A15 AuV₃ (space group Pm-3n) (+2% strain applied along the [110] axis) was studied in CHGNet 0.3.0 (machine-learned potential), where its E_strain equals 0.856 meV atom⁻¹ and its σ_uniaxial (tensile > 0) equals 1.090 GPa.